Calculated properties

compound  method  E_bind [eV]  log10 threshold voltage drift (mV)  log10 of the gate leakage J_leak in A cm⁻²  log10 RTS noise [µV]
threefold F in HfO2, 2 nm on 1 nm of SiO2 with a dipole of +0.2 V  Ours   (r²SCAN, Freysoldt)  0.000  -1.03  -2.03  1.76